Co2PdNiGe4 [Pm], +1% uniaxial strain along [010] by PBEsol => lattice constant a 5.300 Å, lattice constant b 3.437 Å, lattice constant c 5.982 Å, density 8.740 g/cm³, mean distance to the nearest neighbour 2.347 Å, shortest distance from Ni to its first shell of neighbours 2.360 Å
ordered Sc0.6In0.4N [I4/mmm, No. 139], -0.75% (110) biaxial strain by PBEsol => lattice constant a 3.209 Å, lattice constant c 22.62 Å, density 6.193 g/cm³, mean distance to the nearest neighbour 2.217 Å, shortest distance from N to its first shell of neighbours 2.172 Å, longest distance from N to its first shell of neighbours 2.333 Å